First-principles data

We ran GGA-PBEsol on a two-dimensional NbOCl2 monolayer with the NbOI2-type lattice (biaxially strained by +2%, initialized in a polar state and then relaxed) (remark: the same calculation in r2SCAN+rVV10 missed its lab check) and found that its polar displacement of the metals along the metal-oxygen chain axis is 0.178 Å.